[r²SCAN] CaMg2H6 (P4/mmm, #123): a-axis lattice constant = 3.683 angstrom, c-axis lattice parameter = 7.787 angstrom, density = 1.489 g cm⁻³, average nearest-neighbor distance = 1.953 angstrom, minimum distance from H to its nearest neighbors = 1.804 angstrom, longest H bond length in the first coordination shell = 2.089 angstrom
[rVV10] ICl (Cm, #8): a-axis lattice constant = 8.792 angstrom, unit-cell edge length b = 7.003 angstrom, c-axis lattice parameter = 6.221 angstrom, density = 3.653 g cm⁻³, average nearest-neighbor distance = 2.546 angstrom, ⟨dNN⟩ for I = 2.546 angstrom; vs experiment: ICl (α, P21/c): density 3.85 g/cm³ (273 K)